Simulation summary

Formula & Symmetry & Theory & Remark & Magnetic moment per atom [μB/atom] \\
\hline
Mn$_{4}$TaS$_{8}$ & Cm & r2SCAN meta-GGA & - & 0.1 \\
KAs$_{2}$BrCl$_{6}$ & Cmc2$_{1}$ & r2SCAN+rVV10 & - & 0.0 \\
Mn$_{4}$F$_{15}$ & P1 & r2SCAN+U & the magnetic order is undecided & 0.7 \\
CuAlTe2 & Pna21 & r2SCAN meta-GGA & - & 0.0 \\
Fe$_{3}$CoPt$_{2}$ & P$\bar{3}$m1 & DFT (PBE) & - & 1.9 \\
Mn$_{5}$PdSn$_{2}$ & P4/mmm & r2SCAN meta-GGA & the magnetic order is undecided & 0.0 \\
LiZnMn2S4 & I-4 & r2SCAN meta-GGA & - & 1.1 \\
Mg$_{2}$VO$_{4}$ & Imma & r2SCAN meta-GGA & - & 0.0 \\
Ho$_{3}$Al$_{10}$ & Immm & DFT (PBE) & 4f moments left out & 0.0 \\
CsAu2F7 & Ccce & r2SCAN meta-GGA & - & 0.0 \\
LiBa2ScO4 & Cmc21 & DFT (PBE) & - & 0.0 \\
ZrIBr & R$\bar{3}$m & DFT (PBE) & - & 0.0 \\